Simulation summary

Q: What does OFR2 give for V2Pt6B (space group Fm-3m, #225)?
A: The volume is 14.3 Å³ per atom.